Calculated properties

(010) PtTi surface (Cmcm, no. 63)
functional: PBE
surface formation energy: 1.60 J/m²

system with formula GeF2Cl(CN)
functional: VASP (PBE-MBD)
lattice energy of the crystal (U_L): 50.6 kJ mol⁻¹

GaGeRu2 (Fm-3m, no. 225)
functional: r²SCAN
ΔH_f: -0.30 eV per atom

Sn2Nb3S6 (P-62m)
functional: r²SCAN
density ρ: 5.06 g/cm3
energy relative to competing phases: 5 meV/atom
cohesive energy per atom: 5.03 eV per atom
D(E_F): 0.29 per eV per atom

GaAs containing 2×10¹³ Zn atoms/cm³ and strained by +0.55%
functional: effective-mass theory with HSE06 parameters and dopant level, in ionisation statistics
impurity freeze-out temperature: 31.5 K

IrP2Ru2 (P-3m1, no. 164)
functional: r²SCAN
ΔH_f: -0.57 eV per atom

lithium-doped CuI with a dopant concentration of 10^15.5 cm⁻³, grown at 100 °C with anion share 0.8 and a hydrogen partial pressure of 10^0 bar
functional: VASP (PBEsol with hybrid band edges)
remark: hydrogen from H2 or its compound with the anion, whichever gives it the lower chemical potential
log₁₀ of the valence-band hole concentration in cm⁻³: 18.24
acceptor binding energy: 0.150 eV
log₁₀(solubility/cm⁻³): 20.87
dopant supersaturation: -0.397 eV

GeNORb (Pca2_1, no. 29), without spin polarization
functional: HSE06+D3
ΔH_f: -1.14 eV per atom